{"formula": "ScAl7N8", "sg": "#8", "case": "Ru interstitial, atomically ordered alloy", "xc": "DD-RSH-CAM", "minimum Ru–N interatomic distance in charge state -2 [Å]": 2.06}